Relaxed structures from a DFT study of interstitial N at the coincidence interface of NiAl(110) with N-terminated wurtzite AlN(000-1)

They can include metastable forms and reference structures, such as a clean host or a free molecule. Learned potentials proposed many of the starting structures, and made any amorphous part.

A slab (Al98N45Ni54, net moment 6.8 μB), relaxed in r2SCAN with the first 38 atoms held:
197
Lattice="0 8.0993 0 -11.4542 0 0 0 0 35.66" pbc="T T F"
N -9.78 0.406 13.835
N -4.585 1.871 13.835
N -7.696 2.583 13.781
N -10.831 3.317 13.76
N -2.509 4.079 13.802
N -5.62 4.825 13.829
N -8.712 5.543 13.826
N -0.382 6.274 13.809
N -3.549 7.023 13.772
N -6.683 7.758 13.758
N -1.451 1.138 13.863
Al -2.155 5.847 14.304
Al -3.206 0.655 14.429
Al -6.334 1.389 14.372
Al -9.443 2.183 14.405
Al -10.458 5.036 14.375
Al -5.301 6.611 14.374
Al -1.115 2.923 14.454
Al -4.247 3.633 14.496
Al -7.349 4.309 14.469
Al -8.4 7.311 14.474
Al -0.059 8.02 14.504
Ni -9.267 3.592 16.743
Ni -6.362 7.704 16.664
Ni -3.523 7.71 16.779
Al -7.821 1.606 16.923
Al -4.938 1.633 16.898
Al -2.098 1.623 16.938
Ni -6.432 3.643 16.889
Ni -0.684 3.629 16.87
Ni -3.584 3.658 16.941
Ni -9.199 7.661 16.92
Al -10.706 1.596 16.952
Al -10.674 5.668 17.004
Al -7.819 5.661 16.959
Al -4.978 5.652 16.973
Al -2.094 5.662 17.019
Ni -0.631 7.693 16.954
N -6.326 1.444 6.546
N -4.243 3.665 6.541
N -10.492 5.133 6.516
N -0.078 8.073 6.5
N -3.202 0.723 6.624
N -9.449 2.194 6.629
N -1.124 2.918 6.631
N -7.367 4.394 6.619
N -2.156 5.873 6.639
N -5.283 6.605 6.553
N -8.406 7.347 6.626
Al -9.85 0.407 6.948
Al -1.403 1.105 6.947
Al -4.622 1.936 6.921
Al -5.57 4.859 6.919
Al -0.351 6.331 6.904
Al -6.606 7.796 6.928
Al -7.655 2.588 6.962
Al -10.818 3.434 6.965
Al -2.547 4.087 6.974
Al -8.801 5.559 6.952
Al -3.589 7.039 6.976
N -9.772 0.4 8.892
N -1.465 1.147 8.892
N -4.56 1.859 8.895
N -7.714 2.622 8.901
N -10.828 3.327 8.91
N -2.482 4.087 8.911
N -5.63 4.804 8.892
N -8.729 5.556 8.896
N -0.418 6.29 8.902
N -3.518 7.028 8.92
N -6.675 7.759 8.903
Al -3.197 0.696 9.441
Al -6.317 1.422 9.38
Al -9.447 2.153 9.433
Al -1.122 2.892 9.439
Al -4.247 3.627 9.395
Al -7.361 4.376 9.434
Al -10.489 5.109 9.389
Al -2.142 5.844 9.442
Al -5.292 6.57 9.381
Al -8.406 7.314 9.431
Al -0.08 8.052 9.394
N -6.322 1.446 11.326
N -9.449 2.172 11.346
N -4.25 3.654 11.337
N -10.48 5.123 11.338
N -5.29 6.594 11.326
N -8.425 7.333 11.349
N -0.082 8.081 11.344
N -3.198 0.718 11.366
N -1.13 2.911 11.353
N -7.366 4.388 11.355
N -2.156 5.861 11.37
Al -6.671 7.782 11.837
Al -9.792 0.419 11.903
Al -1.453 1.159 11.92
Al -4.584 1.901 11.886
Al -7.701 2.623 11.862
Al -10.831 3.359 11.855
Al -2.51 4.093 11.883
Al -5.62 4.838 11.889
Al -8.735 5.574 11.894
Al -0.396 6.315 11.871
Al -3.549 7.052 11.851
Ni -9.24 1.578 18.946
Ni -6.388 1.626 18.946
Al -10.668 3.625 18.894
Al -7.84 3.624 18.893
Al -4.981 3.639 18.933
Al -2.098 3.64 18.927
Al -10.669 7.681 18.94
Al -7.789 7.683 18.891
Al -4.976 7.696 18.851
Al -2.121 7.693 18.91
Ni -3.548 1.631 18.976
Ni -0.671 1.607 18.971
Ni -6.404 5.646 19.005
Ni -9.222 5.654 18.994
Ni -3.56 5.669 18.976
Ni -0.651 5.663 18.977
Ni -9.247 3.626 20.935
Ni -0.654 3.635 20.933
Ni -6.386 7.689 20.92
Ni -3.547 7.69 20.927
Al -10.682 1.612 20.96
Al -7.822 1.609 20.959
Al -4.967 1.615 20.962
Al -2.101 1.614 20.968
Ni -6.407 3.638 20.978
Ni -3.536 3.643 20.974
Al -10.678 5.657 20.987
Al -7.827 5.661 21.003
Al -4.968 5.665 20.989
Al -2.096 5.663 20.981
Ni -9.24 7.684 20.97
Ni -0.669 7.685 20.959
Ni -9.257 1.614 22.973
Ni -6.391 1.624 22.96
Ni -3.537 1.624 22.975
Ni -0.662 1.611 22.975
Al -10.671 3.648 22.989
Al -7.844 3.643 22.999
Al -4.979 3.638 23.002
Al -2.074 3.643 22.988
Ni -6.395 5.65 23.014
Ni -3.536 5.65 22.998
Ni -9.263 5.707 23.037
Ni -0.652 5.672 23.015
Al -10.688 7.694 22.986
Al -7.805 7.694 22.99
Al -4.966 7.685 22.978
Al -2.112 7.684 22.981
Al -10.7 1.642 24.996
Al -7.803 1.596 24.971
Al -4.971 1.612 24.998
Al -2.102 1.607 24.963
Ni -3.54 3.635 24.993
Ni -0.623 3.645 25.033
Al -7.82 5.669 25.021
Al -4.979 5.654 25.028
Al -2.098 5.663 25.002
Ni -9.265 7.694 25.027
Ni -6.368 7.68 25.034
Ni -3.563 7.676 25.027
Ni -0.648 7.68 25.007
Ni -9.212 3.637 25.053
Ni -6.453 3.631 25.069
Al -10.67 5.619 25.076
Ni -9.254 1.44 26.862
Ni -6.383 1.629 26.985
Ni -3.504 1.59 26.973
Ni -0.714 1.604 26.951
Al -4.938 3.632 26.992
Al -2.095 3.639 26.963
Ni -9.168 5.691 27.026
Ni -3.544 5.684 27.016
Ni -0.673 5.651 27.023
Al -2.087 7.677 26.979
Ni -6.454 5.614 27.059
Al -10.67 7.647 27.084
Al -7.788 7.686 27.074
Al -5.028 7.688 27.128
Ni -10.609 3.625 27.166
Al -7.96 3.475 27.324
N -9.368 2.652 28.288
Ni -3.496 3.684 28.926
Ni -0.879 3.704 28.898
Ni -6.149 3.761 28.939
Ni -3.451 7.731 28.907
Ni -0.727 7.742 28.903
Al -4.926 1.648 29.019
Al -10.81 1.733 28.969
Al -10.678 5.588 28.987
Al -7.879 5.461 29.092
Al -4.897 5.745 29.127
Al -2.124 1.648 29.165
Al -2.098 5.733 29.181

A slab (Al98N45Ni54, net moment 6.8 μB), relaxed in r2SCAN with the first 38 atoms held:
197
Lattice="0 8.0993 0 -11.4542 0 0 0 0 35.66" pbc="T T F"
N -9.78 0.406 13.835
N -4.585 1.871 13.835
N -7.696 2.583 13.781
N -10.831 3.317 13.76
N -2.509 4.079 13.802
N -5.62 4.825 13.829
N -8.712 5.543 13.826
N -0.382 6.274 13.809
N -3.549 7.023 13.772
N -6.683 7.758 13.758
N -1.451 1.138 13.863
Al -2.155 5.847 14.304
Al -3.206 0.655 14.429
Al -6.334 1.389 14.372
Al -9.443 2.183 14.405
Al -10.458 5.036 14.375
Al -5.301 6.611 14.374
Al -1.115 2.923 14.454
Al -4.247 3.633 14.496
Al -7.349 4.309 14.469
Al -8.4 7.311 14.474
Al -0.059 8.02 14.504
Ni -9.267 3.592 16.743
Ni -6.362 7.704 16.664
Ni -3.523 7.71 16.779
Al -7.821 1.606 16.923
Al -4.938 1.633 16.898
Al -2.098 1.623 16.938
Ni -6.432 3.643 16.889
Ni -0.684 3.629 16.87
Ni -3.584 3.658 16.941
Ni -9.199 7.661 16.92
Al -10.706 1.596 16.952
Al -10.674 5.668 17.004
Al -7.819 5.661 16.959
Al -4.978 5.652 16.973
Al -2.094 5.662 17.019
Ni -0.631 7.693 16.954
N -6.326 1.444 6.546
N -4.243 3.665 6.541
N -10.491 5.133 6.516
N -0.078 8.073 6.5
N -3.202 0.723 6.624
N -9.449 2.194 6.63
N -1.124 2.918 6.631
N -7.366 4.394 6.619
N -2.156 5.873 6.639
N -5.283 6.605 6.552
N -8.406 7.347 6.626
Al -9.85 0.406 6.948
Al -1.403 1.104 6.947
Al -4.621 1.936 6.921
Al -5.57 4.859 6.919
Al -0.35 6.331 6.904
Al -6.606 7.796 6.928
Al -7.655 2.588 6.962
Al -10.818 3.434 6.965
Al -2.547 4.087 6.974
Al -8.801 5.559 6.952
Al -3.588 7.039 6.976
N -9.772 0.4 8.892
N -1.465 1.147 8.892
N -4.56 1.859 8.895
N -7.714 2.622 8.901
N -10.828 3.327 8.91
N -2.482 4.087 8.912
N -5.63 4.804 8.892
N -8.729 5.556 8.896
N -0.418 6.29 8.902
N -3.518 7.028 8.92
N -6.675 7.759 8.903
Al -3.197 0.696 9.441
Al -6.317 1.422 9.38
Al -9.447 2.153 9.433
Al -1.121 2.892 9.439
Al -4.247 3.627 9.395
Al -7.361 4.376 9.434
Al -10.489 5.109 9.389
Al -2.142 5.844 9.442
Al -5.292 6.57 9.38
Al -8.406 7.314 9.431
Al -0.08 8.052 9.394
N -6.322 1.446 11.326
N -9.449 2.172 11.346
N -4.25 3.654 11.337
N -10.48 5.123 11.338
N -5.29 6.594 11.326
N -8.425 7.332 11.349
N -0.082 8.081 11.344
N -3.198 0.718 11.365
N -1.13 2.911 11.353
N -7.366 4.388 11.355
N -2.156 5.861 11.37
Al -6.671 7.783 11.837
Al -9.792 0.419 11.903
Al -1.453 1.158 11.92
Al -4.584 1.901 11.886
Al -7.701 2.623 11.862
Al -10.831 3.359 11.854
Al -2.51 4.093 11.883
Al -5.62 4.839 11.889
Al -8.735 5.573 11.894
Al -0.396 6.315 11.871
Al -3.549 7.052 11.851
Ni -9.239 1.587 18.942
Ni -6.387 1.631 18.944
Al -10.67 3.629 18.889
Al -7.838 3.63 18.89
Al -4.98 3.641 18.933
Al -2.099 3.642 18.924
Al -10.669 7.684 18.943
Al -7.79 7.687 18.894
Al -4.976 7.698 18.854
Al -2.121 7.693 18.913
Ni -3.549 1.63 18.973
Ni -0.674 1.609 18.97
Ni -9.224 5.662 19
Ni -6.403 5.651 19.003
Ni -3.56 5.671 18.978
Ni -0.651 5.666 18.978
Ni -9.249 3.631 20.917
Ni -0.659 3.636 20.927
Ni -6.386 7.693 20.923
Ni -3.548 7.69 20.935
Al -10.681 1.609 20.953
Al -7.818 1.61 20.955
Al -4.967 1.615 20.963
Al -2.105 1.612 20.968
Ni -6.402 3.646 20.976
Ni -3.533 3.643 20.968
Al -10.681 5.66 20.99
Al -7.827 5.663 21.004
Al -4.965 5.668 20.992
Al -2.095 5.667 20.987
Ni -9.238 7.685 20.983
Ni -0.668 7.688 20.966
Ni -9.255 1.592 22.957
Ni -6.389 1.618 22.964
Ni -3.541 1.614 22.978
Ni -0.66 1.593 22.962
Al -10.688 3.637 22.965
Al -7.846 3.629 22.98
Al -4.965 3.632 22.995
Al -2.07 3.643 22.98
Ni -6.398 5.625 23.017
Ni -9.269 5.667 23.044
Ni -3.53 5.658 23.007
Ni -0.642 5.678 23.028
Al -10.67 7.681 23.005
Al -7.809 7.679 23
Al -4.976 7.683 22.989
Al -2.113 7.682 22.997
Al -10.693 1.635 24.97
Al -7.824 1.607 24.961
Al -4.983 1.622 25.018
Al -2.103 1.608 24.951
Ni -9.272 3.626 24.978
Ni -6.441 3.632 25.033
Ni -3.504 3.642 24.981
Ni -0.631 3.647 25.026
Al -7.826 5.664 25.027
Al -4.973 5.666 25.016
Al -2.095 5.687 25.006
Ni -6.409 7.663 25.049
Ni -0.613 7.686 25.017
Al -10.658 5.634 25.12
Ni -9.216 7.698 25.086
Ni -3.603 7.708 25.055
Ni -9.311 1.639 26.877
Ni -0.684 1.657 26.911
Ni -3.463 1.606 26.993
Ni -6.511 1.87 26.951
Al -4.903 3.667 26.957
Al -2.089 3.676 26.975
Ni -6.418 5.64 27.004
Ni -3.548 5.729 27.024
Ni -0.705 5.704 27.041
Al -2.061 7.717 26.966
Ni -10.594 3.722 27.107
Al -8.018 3.663 27.118
Ni -9.119 5.831 27.087
Al -10.632 7.726 27.123
Al -5.049 7.727 27.159
Al -7.778 7.828 27.301
N -6.378 0.494 28.307
Al -10.752 1.846 28.82
Ni -3.521 3.606 28.923
Ni -0.827 3.682 28.892
Ni -6.194 3.79 28.863
Ni -3.364 7.696 28.9
Ni -0.717 7.723 28.905
Al -5.024 1.585 29.018
Al -10.665 5.53 28.956
Al -7.865 5.454 29.094
Al -4.856 5.685 29.119
Al -2.092 1.631 29.155
Al -2.092 5.678 29.192

A slab (Al98N45Ni54, net moment 6.8 μB), relaxed in r2SCAN with the first 38 atoms held:
197
Lattice="0 8.0993 0 -11.4542 0 0 0 0 35.66" pbc="T T F"
N -9.78 0.406 13.835
N -4.585 1.871 13.835
N -7.696 2.583 13.781
N -10.831 3.317 13.76
N -2.509 4.079 13.802
N -5.62 4.825 13.829
N -8.712 5.543 13.826
N -0.382 6.274 13.809
N -3.549 7.023 13.772
N -6.683 7.758 13.758
N -1.451 1.138 13.863
Al -2.155 5.847 14.304
Al -3.206 0.655 14.429
Al -6.334 1.389 14.372
Al -9.443 2.183 14.405
Al -10.458 5.036 14.375
Al -5.301 6.611 14.374
Al -1.115 2.923 14.454
Al -4.247 3.633 14.496
Al -7.349 4.309 14.469
Al -8.4 7.311 14.474
Al -0.059 8.02 14.504
Ni -9.267 3.592 16.743
Ni -6.362 7.704 16.664
Ni -3.523 7.71 16.779
Al -7.821 1.606 16.923
Al -4.938 1.633 16.898
Al -2.098 1.623 16.938
Ni -6.432 3.643 16.889
Ni -0.684 3.629 16.87
Ni -3.584 3.658 16.941
Ni -9.199 7.661 16.92
Al -10.706 1.596 16.952
Al -10.674 5.668 17.004
Al -7.819 5.661 16.959
Al -4.978 5.652 16.973
Al -2.094 5.662 17.019
Ni -0.631 7.693 16.954
N -6.326 1.444 6.546
N -4.243 3.665 6.541
N -10.492 5.133 6.516
N -0.078 8.073 6.5
N -3.202 0.723 6.624
N -9.449 2.194 6.63
N -1.124 2.918 6.631
N -7.366 4.394 6.619
N -2.156 5.873 6.64
N -5.283 6.605 6.552
N -8.406 7.347 6.626
Al -9.85 0.407 6.948
Al -1.402 1.105 6.947
Al -4.621 1.936 6.921
Al -5.57 4.859 6.919
Al -0.35 6.331 6.904
Al -6.605 7.796 6.928
Al -7.655 2.588 6.962
Al -10.818 3.434 6.965
Al -2.547 4.087 6.974
Al -8.801 5.559 6.953
Al -3.589 7.039 6.976
N -9.772 0.4 8.892
N -1.465 1.147 8.892
N -4.56 1.859 8.895
N -7.714 2.622 8.901
N -10.828 3.327 8.91
N -2.482 4.087 8.912
N -5.63 4.804 8.892
N -8.729 5.556 8.896
N -0.418 6.29 8.902
N -3.518 7.028 8.92
N -6.675 7.759 8.903
Al -3.197 0.696 9.441
Al -6.317 1.422 9.38
Al -9.447 2.153 9.433
Al -1.121 2.893 9.439
Al -4.247 3.627 9.395
Al -7.361 4.376 9.434
Al -10.489 5.109 9.389
Al -2.142 5.844 9.442
Al -5.292 6.57 9.38
Al -8.406 7.314 9.431
Al -0.08 8.052 9.394
N -6.322 1.446 11.326
N -9.449 2.172 11.346
N -4.25 3.654 11.337
N -10.48 5.123 11.338
N -5.29 6.594 11.326
N -8.425 7.333 11.349
N -0.082 8.081 11.344
N -3.198 0.718 11.366
N -1.13 2.911 11.353
N -7.366 4.388 11.355
N -2.156 5.861 11.37
Al -6.671 7.783 11.837
Al -9.792 0.419 11.903
Al -1.453 1.158 11.92
Al -4.584 1.901 11.886
Al -7.701 2.623 11.862
Al -10.831 3.359 11.854
Al -2.51 4.093 11.883
Al -5.62 4.839 11.889
Al -8.735 5.574 11.894
Al -0.396 6.315 11.871
Al -3.549 7.052 11.851
Al -4.975 7.698 18.843
Ni -9.24 1.586 18.947
Ni -6.386 1.624 18.947
Al -10.672 3.627 18.896
Al -7.835 3.626 18.896
Al -4.979 3.64 18.939
Al -2.102 3.641 18.93
Al -10.669 7.683 18.938
Al -7.793 7.684 18.889
Al -2.118 7.695 18.905
Ni -3.548 1.632 18.974
Ni -0.674 1.611 18.972
Ni -6.401 5.647 19.005
Ni -9.224 5.654 18.997
Ni -3.559 5.673 18.975
Ni -0.653 5.662 18.973
Ni -9.245 3.631 20.931
Ni -0.668 3.638 20.942
Ni -6.381 7.686 20.9
Ni -3.544 7.692 20.91
Ni -0.67 7.69 20.95
Al -10.686 1.613 20.96
Al -7.818 1.61 20.959
Al -4.964 1.617 20.965
Al -2.102 1.616 20.973
Ni -6.396 3.639 20.995
Ni -3.534 3.641 20.995
Al -10.685 5.66 20.983
Al -7.823 5.661 20.998
Al -4.959 5.661 20.99
Al -2.1 5.664 20.982
Ni -9.247 7.684 20.971
Ni -9.256 1.616 22.966
Ni -6.383 1.609 22.966
Ni -3.536 1.615 22.983
Ni -0.664 1.611 22.987
Al -10.686 3.641 22.967
Al -7.819 3.639 23.005
Al -4.969 3.638 23.033
Al -2.096 3.64 23.023
Ni -9.267 5.675 23.02
Ni -6.383 5.669 23.005
Ni -3.529 5.654 23.013
Ni -0.664 5.667 23.011
Al -10.689 7.69 22.992
Al -7.821 7.692 22.967
Al -4.961 7.687 22.958
Al -2.096 7.685 22.965
Al -10.68 1.636 25.006
Al -7.812 1.612 24.968
Al -4.972 1.619 25.013
Al -2.122 1.619 24.977
Ni -9.248 3.641 24.986
Ni -0.614 3.63 25.025
Al -7.819 5.671 24.995
Al -4.971 5.657 25.037
Al -2.1 5.656 25.024
Ni -9.258 7.69 25.026
Ni -6.402 7.684 24.974
Ni -3.526 7.683 24.962
Ni -0.654 7.685 25.019
Ni -6.411 3.643 25.131
Ni -3.583 3.644 25.108
Al -10.683 5.633 25.057
Ni -9.253 1.614 26.915
Ni -0.705 1.589 26.924
Al -4.946 7.687 26.948
Ni -6.416 1.577 26.979
Ni -3.54 1.628 27.026
Al -2.038 3.647 26.969
Ni -9.183 5.663 26.991
Ni -6.465 5.693 27.019
Ni -0.658 5.692 27.021
Al -2.115 7.683 27.009
Ni -10.597 3.646 27.102
Al -7.946 3.603 27.102
Ni -3.563 5.653 27.07
Al -10.622 7.682 27.086
Al -7.837 7.773 27.073
Al -5.065 3.636 27.208
Al -10.742 1.788 28.821
Ni -0.757 3.666 28.895
Ni -6.178 7.612 28.894
Ni -3.579 7.693 28.938
Ni -0.695 7.714 28.883
Ni -3.211 3.649 29
Al -10.644 5.518 28.97
Al -2.065 1.556 29.147
Al -5.037 1.715 29.105
Al -7.964 6.033 29.062
N -5.099 3.607 29.201
Al -5.041 5.509 29.151
Al -2.048 5.75 29.165

A slab (Al98N44Ni54, net moment 6.8 μB), relaxed in r2SCAN with the first 38 atoms held:
196
Lattice="0 8.0993 0 -11.4542 0 0 0 0 35.66" pbc="T T F"
N -9.78 0.406 13.835
N -4.585 1.871 13.835
N -7.696 2.583 13.781
N -10.831 3.317 13.76
N -2.509 4.079 13.802
N -5.62 4.825 13.829
N -8.712 5.543 13.826
N -0.382 6.274 13.809
N -3.549 7.023 13.772
N -6.683 7.758 13.758
N -1.451 1.138 13.863
Al -2.155 5.847 14.304
Al -3.206 0.655 14.429
Al -6.334 1.389 14.372
Al -9.443 2.183 14.405
Al -10.458 5.036 14.375
Al -5.301 6.611 14.374
Al -1.115 2.923 14.454
Al -4.247 3.633 14.496
Al -7.349 4.309 14.469
Al -8.4 7.311 14.474
Al -0.059 8.02 14.504
Ni -9.267 3.592 16.743
Ni -6.362 7.704 16.664
Ni -3.523 7.71 16.779
Al -7.821 1.606 16.923
Al -4.938 1.633 16.898
Al -2.098 1.623 16.938
Ni -6.432 3.643 16.889
Ni -0.684 3.629 16.87
Ni -3.584 3.658 16.941
Ni -9.199 7.661 16.92
Al -10.706 1.596 16.952
Al -10.674 5.668 17.004
Al -7.819 5.661 16.959
Al -4.978 5.652 16.973
Al -2.094 5.662 17.019
Ni -0.631 7.693 16.954
N -6.326 1.444 6.546
N -4.242 3.665 6.541
N -10.491 5.133 6.515
N -0.078 8.073 6.501
N -3.202 0.723 6.624
N -9.449 2.193 6.629
N -1.124 2.918 6.631
N -7.366 4.394 6.619
N -2.156 5.873 6.64
N -5.283 6.606 6.553
N -8.406 7.347 6.626
Al -9.85 0.407 6.949
Al -1.402 1.105 6.947
Al -4.621 1.936 6.921
Al -5.57 4.859 6.919
Al -0.35 6.331 6.904
Al -6.605 7.797 6.928
Al -7.655 2.587 6.962
Al -10.818 3.434 6.965
Al -2.547 4.087 6.974
Al -8.801 5.559 6.953
Al -3.588 7.039 6.977
N -9.772 0.399 8.893
N -1.465 1.147 8.892
N -4.56 1.859 8.895
N -7.714 2.622 8.901
N -10.828 3.327 8.91
N -2.481 4.087 8.912
N -5.63 4.804 8.892
N -8.729 5.556 8.896
N -0.418 6.29 8.902
N -3.518 7.028 8.92
N -6.675 7.759 8.903
Al -3.197 0.696 9.441
Al -6.317 1.422 9.38
Al -9.447 2.153 9.433
Al -1.121 2.892 9.439
Al -4.247 3.627 9.395
Al -7.361 4.376 9.435
Al -10.489 5.109 9.389
Al -2.142 5.844 9.442
Al -5.292 6.57 9.38
Al -8.406 7.315 9.431
Al -0.08 8.052 9.394
N -6.322 1.446 11.326
N -9.449 2.172 11.346
N -4.25 3.654 11.337
N -10.48 5.123 11.338
N -5.29 6.594 11.326
N -8.424 7.333 11.349
N -0.082 8.081 11.344
N -3.198 0.718 11.366
N -1.13 2.911 11.353
N -7.366 4.388 11.355
N -2.156 5.861 11.37
Al -6.671 7.783 11.837
Al -9.792 0.419 11.903
Al -1.453 1.159 11.92
Al -4.584 1.901 11.886
Al -7.701 2.623 11.862
Al -10.831 3.359 11.854
Al -2.51 4.093 11.883
Al -5.62 4.839 11.889
Al -8.735 5.574 11.894
Al -0.396 6.315 11.871
Al -3.549 7.052 11.851
Al -4.976 7.697 18.846
Ni -9.239 1.585 18.946
Ni -6.388 1.625 18.947
Al -10.671 3.627 18.895
Al -7.837 3.625 18.895
Al -4.98 3.639 18.937
Al -2.1 3.641 18.929
Al -10.669 7.683 18.939
Al -7.793 7.684 18.889
Al -2.119 7.695 18.906
Ni -3.549 1.633 18.976
Ni -0.672 1.61 18.974
Ni -6.403 5.646 19.005
Ni -9.223 5.655 18.997
Ni -3.56 5.671 18.974
Ni -0.652 5.663 18.975
Ni -9.246 3.63 20.933
Ni -0.661 3.638 20.94
Ni -6.386 7.686 20.905
Ni -3.545 7.691 20.912
Al -10.682 1.612 20.961
Al -7.821 1.609 20.96
Al -4.969 1.615 20.964
Al -2.101 1.616 20.972
Ni -6.403 3.637 20.991
Ni -3.536 3.641 20.988
Al -10.682 5.66 20.985
Al -7.826 5.661 21
Al -4.964 5.663 20.988
Al -2.099 5.664 20.98
Ni -9.244 7.685 20.973
Ni -0.669 7.689 20.953
Ni -9.254 1.614 22.973
Ni -6.392 1.616 22.967
Ni -3.541 1.621 22.975
Ni -0.656 1.61 22.982
Al -10.681 3.64 22.976
Al -7.828 3.64 23.008
Al -4.976 3.638 23.019
Al -2.086 3.64 23.008
Ni -3.532 5.65 23.001
Ni -9.264 5.676 23.027
Ni -6.393 5.663 23.006
Ni -0.656 5.667 23.007
Al -10.684 7.689 22.994
Al -7.821 7.692 22.979
Al -4.966 7.687 22.962
Al -2.099 7.684 22.97
Al -10.678 1.637 25.011
Al -7.814 1.612 24.986
Al -4.984 1.618 25.011
Al -2.114 1.614 24.955
Ni -9.242 3.64 25.012
Ni -0.615 3.629 25.031
Al -7.818 5.671 25.015
Al -4.98 5.658 25.026
Al -2.094 5.659 25.002
Ni -9.26 7.689 25.043
Ni -6.408 7.689 24.991
Ni -3.539 7.684 24.97
Ni -0.638 7.684 25.021
Ni -6.419 3.641 25.105
Ni -3.57 3.642 25.055
Al -10.683 5.63 25.064
Ni -9.266 1.615 26.93
Ni -0.716 1.6 26.92
Ni -6.417 1.606 27.025
Ni -3.513 1.646 26.973
Al -2.061 3.647 26.966
Ni -3.54 5.636 27.01
Ni -9.196 5.658 27.004
Ni -0.675 5.681 27.028
Al -4.941 7.685 26.965
Al -2.117 7.684 26.982
Ni -10.61 3.641 27.12
Al -7.923 3.6 27.135
Ni -6.454 5.658 27.054
Al -10.63 7.68 27.112
Al -7.834 7.768 27.088
Al -5.048 3.638 27.158
Al -10.781 1.785 28.828
Ni -3.445 3.645 28.911
Ni -0.805 3.67 28.899
Ni -6.187 7.637 28.898
Ni -3.506 7.692 28.917
Ni -0.757 7.713 28.882
Al -4.911 1.615 29.032
Al -10.657 5.516 28.97
Al -4.915 5.644 29.099
Al -7.925 5.976 29.057
Al -2.11 1.614 29.152
Al -2.098 5.695 29.169
